Calculated properties

HSE06@PBE gives wurtzite H₄NF (-1% biaxial strain in the (0001) plane) a calculated band gap of 8.17 eV.